DFT (LDA) gives the Nb-Re compound Nb8Re (I4/mmm) (at 8 gigapascals) a density of states within about 0.2 eV of the Fermi level of 1.066 states/eV per atom.
DFT-PBEsol predicts that gold tantalum sulfide (AuTaS3) (Cmcm) (at 4 gigapascals) has a density of states within about 0.2 eV of the Fermi level of 0.056 states/eV per atom.